Calculated properties

| formula | space group | case | functional | minimum N-P distance [angstrom] | minimum N-Mo distance [angstrom] | N offset from the closest perfect-lattice P position (a vacancy) [angstrom] | site-to-site distance d for the N jump [angstrom] |
|---|---|---|---|---|---|---|---|
| hexagonal MoP (molybdenum monophosphide) | #187 | N hopping between interstitial positions, highest saddle point for 3D diffusion, N coordinated by 1 P and 1 Mo, host P displaced from lattice sites | DFT-r2SCAN | 1.58 | 1.91 | 0.79 | 1.27 |